First-principles data

At the transition-state theory with Eckart tunneling on ωB97M-V//ωB97X-D3(BJ) level, the protolytic elimination of HBr from SiBr4 + N2H4 to form SiBr3NHNH2 in the gas phase (remark: this method missed its lab check on rates) shows a log10 of the reaction efficiency k/k_coll at 100 °C in the high-pressure limit of -10.1, a log10 of the reaction efficiency k/k_coll at 200 °C in the high-pressure limit of -9.1, a log10 of the reaction efficiency k/k_coll at 300 °C in the high-pressure limit of -8.4 and a log10 of the reaction efficiency k/k_coll at 400 °C in the high-pressure limit of -7.9.

According to RPBE ΔSCF on r2SCAN+rVV10 geometries, an S atom (bonded to O and 2 Cl, and to Co of the surface) of intact adsorbed SOCl2 on clean Si-Co-Si trilayer-terminated CoSi2(111) (coverage 0.91 per nm²) (remark: its lab check passed, but had no case like this; at best metastable, as a reacted form is lower) has a binding energy of the S 2p3/2 photoemission line (zero at the Fermi level, calibrated using one measured line) of 165.41 eV.

At the DFT-r2SCAN level, an O atom (bonded to 4 Zn; 3.40 Å from the defect) at an O vacancy (charge +2; the missing O was bonded to 1 In, 1 Ga and 2 Zn; nearest metals Zn at 1.7 Å, Zn at 2.1 Å, Ga at 2.3 Å, In at 2.7 Å and Zn at 3.1 Å) in amorphous In-Ga-Zn oxide (In:Ga:Zn = 1:1:4) (remark: not checked against measurements; a learned potential made the glass; without the cell's charged background, about 0.2 eV higher per unit of positive charge; with the core hole its sign may differ) shows an initial-state O 1s core-level binding energy shift relative to the O average in the defect-free film of 0.39 eV and an O 1s binding energy shift in the initial-state approximation, relative to the same atom without the defect of 0.74 eV.

At the r2SCAN ΔSCF on r2SCAN+rVV10 geometries level, an O atom (in C5MoO5; bonded to C; one of 5 alike) of reacted Mo(CO)6 (split into C5MoO5 (on Ge) and CO (on Ge)) on bare (100)-oriented germanium surface with asymmetric dimers in a primitive (2×2) pattern (coverage 0.78 per nm²) (remark: its lab check passed, but had no case like this; other products may be lower; less sure, as electrons probably drifted into a level that the hole pulls down) shows an O 1s core-electron binding energy (CEBE) from the adsorbate-free substrate's vacuum level on a scale anchored to one measured line of 537.83 eV.

According to transition-state theory on ωB97M(2)//PBE0-D3(BJ), the gas-phase reaction Ga(NHtBu)3 → Ga(NH2)(NHtBu)2 + Me2C=CH2 (remark: not checked against measurements) has a log10 k∞ (s⁻¹) at 200 °C of -17.5, a log10 k∞ (s⁻¹) at 300 °C of -12.1 and a log10 k∞ (s⁻¹) at 400 °C of -8.4.

At the ωB97M-V with measured sublimation enthalpies level, the reaction 1/2 [RhCl(PF3)2]2(g) + 1/2 Zn(C2H5)2(g) → Rh(s) + 1/2 ZnCl2(g) + 2 PF3(g) + 1/2 C2H4(g) + 1/2 C2H6(g) (remark: this method missed its lab check) shows a ΔH_rxn(298 K) of -0.25 eV.

At the r2SCAN on PBEsol geometries level, randomly distributed Ni vacancies in Ni2Al3 (space group P-3m1, No. 164) (12.0 per 100 lattice sites, or 30% of the Ni sites) shows a density of states at the Fermi level of 0.31 states/(eV atom).

At the DFT-r2SCAN level, an O atom (bonded to 3 Ga; 3.87 Å from the defect) at interstitial H (charge -1; as H on metal; nearest metals Ga at 1.6 Å, Ga at 1.7 Å, Ga at 2.9 Å, Ga at 3.1 Å and Ga at 3.2 Å) in In-Ga-Zn oxide (amorphous, 1:4:1 metal atomic ratio) (remark: not checked against measurements; a learned potential made the glass; usually not the lowest form at this charge; without the cell's charged background, about 0.2 eV higher per unit of positive charge; with the core hole its sign may differ) shows an initial-state O 1s core-level binding energy shift relative to the O average in the defect-free film of -0.22 eV and an O 1s binding energy shift in the initial-state approximation, relative to the same atom without the defect of 0.00 eV.

According to DFT-r2SCAN, La on the Sn site (La_Sn) in cassiterite (SnO2) has a nearest-neighbour La–O distance, charge state 0 of 2.25 Å, an off-center distance of the La dopant, charge state 0 of 0.36 Å, a nearest-neighbour La–O distance, charge state -1 of 2.27 Å and an off-center distance of the La dopant, charge state -1 of 0.29 Å.

At the r2SCAN+rVV10 level, a free-standing rutile (P42/mnm) TiO2(100) slab with 8 cation layers (bare) (remark: not checked against measurements; these methods wrongly put other TiO2 phases below rutile) shows a ΔE vs. bulk rutile (P42/mnm) of 246.5 meV per cation.

According to DFT-HSE06, regular Al–O bond near the interface between amorphous In3GaZn2O8 and amorphous Al2O3 on top of it (0.0 Å into the amorphous Al2O3 from interface 1, total charge 0, reaction: among the atoms of Al-O + HF, a step that breaks Zn-O, Zn-O, O-H, O-Al and Al-O and forms Ga-O, Zn-O, Zn-O, Zn-O, O-H and Al-O) (remark: one path at one site in one model; may include a change elsewhere in the stack; not checked against measurements) has an energy change of the reaction (products minus reactants) of -0.21 eV.

According to DFT-r2SCAN, interstitial H in non-crystalline Ga2O3 (charge -1, with H bonded to Ga at 1.57 Å, Ga at 1.85 Å, and 2.28 Å from the nearest O) (remark: a learned potential made the glass; this method's wavenumbers just missed their lab check) has a highest-frequency H vibrational mode (harmonic) of 1943 cm⁻¹ and a H Bader charge of -0.44 e.

At the transition-state theory on ωB97M-V//r2SCAN+rVV10 level, (ethylcyclopentadienyl)(pyrrolyl)ruthenium adsorbed on a full inhibitor layer of (dimethylamino)trimethylsilane (bound by SiMe3(NMe2) + H* → SiC3H9* + C2H7N; 0.7 per nm²) on methylated amorphous SiO2 (a model of SiOCH), with 2.8 Si-CH3 and 1.4 OH per nm² (1.45 nm² cell) (remark: not checked against measurements; one patch of a glass that a learned potential made; the slab may have a lower form; with estimated vibrations) shows an Arrhenius E_des for intact molecular desorption at 250 °C of 0.67 eV, a log10[k_des,mol (s⁻¹)] at 150 °C of 10.0, a log10[k_des,mol (s⁻¹)] at 250 °C of 11.5 and a log10[k_des,mol (s⁻¹)] at 350 °C of 12.5.

According to transition-state theory on rev-vdW-DF2//r2SCAN+rVV10, the reaction [C2H3O2]* + Hf(NEtMe)4 → NEtMe* + [C2H3O2]Hf(NEtMe)3* (Hf(NEtMe)4 = tetrakis(ethylmethylamido)hafnium) at a full inhibitor layer of acetic acid (bound by AcOH → C2H3O2* + ½ H2; 6.7 per nm²), less one molecule per cell, on clean Cu(111) (1.48 nm² cell, gas at 10 Pa) (remark: not checked against measurements; a product has no bond to the surface, and might desorb; an unconfirmed saddle; with estimated vibrations) has a log10 of the net rate per site in s⁻¹ at 150 °C, for this reaction in the absence of competing ones of -18.6, a log10 of the net rate per site in s⁻¹ at 250 °C, for this reaction in the absence of competing ones of -15.9 and a log10 of the net rate per site in s⁻¹ at 350 °C, for this reaction in the absence of competing ones of -14.0.

According to a collision-limit estimate on PBE0-D3(BJ), the gas-phase reaction GeCl3(OSiMe3) → GeCl3 + OSiMe3 (remark: not checked against measurements) has an upper-bound log10 k(p→∞) at 200 °C, with k in s⁻¹ of -25.6, an upper-bound log10 k(p→∞) at 300 °C, with k in s⁻¹ of -17.7 and an upper-bound log10 k(p→∞) at 400 °C, with k in s⁻¹ of -12.1.

According to scalar-relativistic ωB97M-V, a neutral He atom interacting with a neutral Bi atom in vacuum (lowest electronic state found, classical scattering by the repulsive part of the potential, by centre-of-mass energy) (remark: not checked against measurements) has a momentum-transfer cross section at 100 eV of 2.02 Å², a momentum-transfer cross section at 300 eV of 1.03 Å², a momentum-transfer cross section at 1000 eV of 0.436 Å² and a momentum-transfer cross section at 3000 eV of 0.172 Å².